GGA-PBEsol predicts that CuAuIn2S4 (I-4, No. 82) has a volume of 22.1 Å³/atom.

r²SCAN predicts that Al2Sn2Se3S (Fmm2, No. 42) has a volume of 25.8 Å³/atom.

r²SCAN predicts that Sc2S3 (Immm, No. 71) (constrained to the Sc2Se3 lattice) has a mean distance to the nearest neighbour of 2.603 Å and a mean distance from the S site to its 4 nearest neighbours of 2.668 Å.

GGA-PBEsol gives BaB2SiS6 (P1, No. 1) a lowest optical phonon at the zone centre (negative if imaginary) of 80.73 cm⁻¹, a mean electronic relative permittivity of 6.220 and a long-wavelength refractive index (mean over directions) of 2.494.

rVV10 gives Ti2ZnCl4 (C2/m, No. 12) (P = 2 GPa) (remark: doubtful: the k-mesh, or the interpolation on it, may be too coarse; without LO-TO splitting) a top optical phonon of 383 cm-1.

GGA-PBEsol predicts that MgAg2SiSe4 (I-42m) (-1.5% uniaxial strain along [001]) has an energy relative to the unstrained cell of 0.493 meV/atom and a uniaxial stress, positive in tension of -0.422 GPa.

r2SCAN+rVV10 gives CsKSn2O3 (C2) a volume of 23.2 Å³/atom.

TM predicts that MoSi2-type Cr2Al has a volume of 12.2 Å³/atom.